Task: estimate the HSE06-D3(BJ)//r2SCAN+rVV10 with a ωB97M-V cluster correction result for the etch step (*O)3SiF + H2O(g) → (*O)2SiF(OH) + *OH (H2O breaking the Si-O back bond) on non-crystalline SiO₂ with free OH at an areal density of 1.4 nm⁻² (at the Si that starts bonded to F at 1.58, O at 1.62, O at 1.64 and O at 1.66 Å, whose 1.66 Å bond breaks, 1.45 nm² cell) (remark: not checked against measurements; one patch of a glass that a learned potential made; one site of one small amorphous model; the surface is metastable, as it has a lower form).
Answer: pre-reaction adsorption energy (negative = favorable) -0.69 eV and reaction energy from separated reactants to product -1.67 eV

Task: estimate the ωB97M-V//r2SCAN+rVV10 with a CCSD(T) cluster correction result for the reaction Si2H6(g) + Cl* → SiH3* + SiH3Cl(g) (exchange with a surface group; the two bonds swap partners) at a surface Si atom on Cl/Si(001)-(2×1) (2.36 nm² cell) (remark: not checked against measurements).
Answer: adsorption energy prior to reaction, negative for binding -0.25 eV, reaction energy from separated reactants to separated products -0.41 eV and energy change from separated reactants to products still adsorbed on the surface -0.41 eV